First-principles data

| Formula | Symmetry | System | Method | Result |
|---|---|---|---|---|
| diamond (carbon) | - | nearest-neighbor Mg(C)–C(i) pair, charge -1, spin 1/2, about Cs symmetry, nucleus: C with 4 C at 1.50 to 1.56 Å, 2.17 Å from the atom with the most spin, mean of 2 alike | HSE | isotropic ¹³C hyperfine coupling a 44.2 MHz; axial ¹³C hyperfine coupling b (A∥ = a + 2b) 4.08 MHz; net spin on the atom (in its Voronoi cell) 0.035 electrons; net s spin on the atom (in its PAW sphere) 0.006 electrons; net p spin on the atom (in its PAW sphere) 0.017 electrons |
| 4H-SiC | P63mc | Hg on Si's site, 4H polytype, charge +1, spin 3/2, on the hexagonal site of Si, about C3v symmetry, nucleus: C with 4 Si at 1.88 to 1.89 Å, 2.88 Å from the atom with the most spin, mean of 6 alike | DD-PBE0 on HSE06 geometries | isotropic ¹³C hyperfine coupling a 3.39 MHz; axial ¹³C hyperfine coupling b (A∥ = a + 2b) 1.60 MHz; net spin on the atom (in its Voronoi cell) 0.043 electrons |